Task: estimate the TASK result for GdGaO3 (R-3c) (on the lattice of GdAlO3).
Answer: largest spin moment on one atom 6.752 μB